Calculated properties

Q: What does PBEsol+DMFT give for Fe13CoIr2 [P4/mmm, No. 123]?
A: The computed band gap Eg is 0.0 eV.

Task: estimate the HSE06 hybrid DFT result for YLuN2 [P-3m1, No. 164] (-1.2% biaxial strain in the (0001) plane).
Answer: lattice constant a 3.370 angstrom, lattice parameter c 16.80 angstrom, density 8.800 g cm⁻³, mean nearest-neighbour distance 2.395 angstrom, shortest Y–neighbor distance in the first coordination shell 2.410 angstrom and maximum distance from Y to its first-shell neighbors 2.411 angstrom